Crystal & System & Functional & Remark & Result \\
\hline
O in place of one Si atom 0.5 Å below the Si/Ti-terminated C54-TiSi2(131) surface & axes a < b < c, O relaxes off the site & RPBE on rescaled rev-vdW-DF2 geometries & the same calculation in rev-vdW-DF2 missed its lab check on pure metals & O_Si defect formation energy with chemical potentials from gas-phase H2O minus H2 for O and the elemental solid for Si 0.06 eV; segregation energy ΔE_seg referenced to a like site 4.6 Å beneath the surface (negative values favour this site) -2.07 eV \\
hydrogen-free silicon oxycarbide glass with 9 atomic percent carbon (simulated as Si42C10O64) & one HF molecule & transition-state theory on r²SCAN on r²SCAN+rVV10 geometries & not checked against measurements; the glass is a bond-switching model; for the intact gas, which may also react with the glass; uncertain by an order of magnitude or more; a real film may be far more permeable; in some cells a lower path may be missing, or one of the path's saddles is unconfirmed, so the barrier may be too low & dilute-gas permeability at 200 °C (log10 of the value in mol/(m s Pa), median of 5 cells) -14.9; dilute-gas permeability at 400 °C (log10 of the value in mol/(m s Pa), median of 5 cells) -14.9; dilute-gas permeability at 900 °C (log10 of the value in mol/(m s Pa), median of 5 cells) -14.8 \\